Calculated properties

| formula | functional | remark | result |
|---|---|---|---|
| step Al(CH$_3$CH(CH$_2$)CH$_3$)F$_2$* → AlF$_2$* + CH$_3$CH(CH$_2$)CH$_3$* on the Al/Rh-terminated RhAl(110) surface | harmonic transition-state theory on optB88-vdW//rev-vdW-DF2 | the same calculation in rev-vdW-DF2 missed its lab check on barriers | log10 of the forward rate constant in s⁻¹ at 200 °C 7.4; log10 of the forward rate constant in s⁻¹ at 300 °C 8.3; log10 of the forward rate constant in s⁻¹ at 400 °C 9.0; log₁₀(k_−1/s⁻¹), reverse step, per site with θ = 1 for each reacting adsorbate, T = 300 °C 9.2; log₁₀ of the surface reaction probability per collision from the gas phase at 300 °C 0.0 |
| the reaction CNH* → NH* + C* on Al-terminated RuAl(100) | harmonic transition-state theory on rev-vdW-DF2 | this method missed its lab check on barriers | log10 of the forward rate constant in s⁻¹ at 200 °C 0.8; log10 of the forward rate constant in s⁻¹ at 300 °C 3.0; log10 of the forward rate constant in s⁻¹ at 400 °C 4.5; log₁₀(k_−1/s⁻¹), reverse step, per site with θ = 1 for each reacting adsorbate, T = 300 °C 4.8 |